First-principles data

When monoclinic Ca4H6BrCl (space group C2/m) is calculated with RPA@r2SCAN, the alloy formation enthalpy from the P-3m1 parent compounds Ca2H3Br and Ca2H3Cl is -4.102 meV per atom.